## CuF2, sheet, +2.4% biaxial strain in its plane
RPBE+D3 results
magnetic moment: 0.33 Bohr magnetons per atom